DFT results

| formula | space group | functional | remark | E_f [eV/atom] | lab value |
|---|---|---|---|---|---|
| ZrPd₅ | #65 | r2SCAN meta-GGA | - | -0.63 | - |
| Y2Pt2In | Immm | PET-OMat-S (machine-learned potential) | - | -1.04 | - |
| Mg₄Co₃PtSb₄ | #215 | DFT-LDA | doubtful: it includes the strain energy of another functional's geometry | -0.33 | - |
| Cs₂K₂BeBi₂ | #160 | HSE06 hybrid DFT | - | -0.33 | - |
| MgSnO3 | Imma | MACE-MPA-0+D3(BJ) (machine-learned potential) | - | -2.24 | - |
| Cs2NiF5 | P4/mmm | r²SCAN+rVV10 | - | -2.65 | - |
| PbCd₄Te₂Se₃ | #8 | HSE06 hybrid DFT | - | -0.61 | - |
| Cs2Sb2SeTe3 | P1 | r2SCAN meta-GGA | - | -0.68 | - |
| ordered NiTe₀.₂₅S₀.₇₅ | #6 | optB86b-vdW | doubtful: it includes the strain energy of another functional's geometry | -0.38 | - |
| NbAl5 | R-3c | MS1 | - | -0.26 | - |
| Cu4ZrS4 | I-42m | DFT-LDA | - | -0.72 | - |
| ordered Mg₀.₂Cd₀.₈S₀.₂Se₀.₈ | #44 | SCAN+rVV10 | - | -0.85 | - |
| In₂AlP₂Sb | #156 | MS-B86bl | - | -0.18 | - |
| HfMoN₂ | #59 | r²SCAN+SOC | doubtful: it includes the strain energy of another functional's geometry | -1.07 | - |
| GeS₂ | #140 | HSE06 hybrid DFT | - | 0.07 | GeS2 (phase not stated): formation enthalpy = -125.4 kJ/mol (298 K) |
| ordered NaTa₀.₇₅Nb₀.₂₅O₃ | #229 | DFT-LDA | - | -2.90 | - |
| PtCu₂Al | #216 | rSCAN | doubtful: it includes the strain energy of another functional's geometry | -0.47 | - |
| ordered Sn₀.₅Ge₂.₅C | #35 | LAK | doubtful: it includes the strain energy of another functional's geometry | 0.65 | - |
| Ge₃As₄ | #220 | HSE06 hybrid DFT | - | 0.17 | - |
| MnZnSe₂ | #115 | DFT-LDA | - | -0.27 | - |
| MgAlAsO | #29 | HSE06 hybrid DFT | - | -1.56 | - |
| PbS₂ | #58 | SG4 | - | -0.21 | - |
| ordered MgSi₀.₇₅Ge₀.₂₅N₂ | #1 | optB88-vdW | doubtful: it includes the strain energy of another functional's geometry | -1.21 | - |
| ZrZn₂Ge | #139 | r2SCAN meta-GGA | - | -0.32 | - |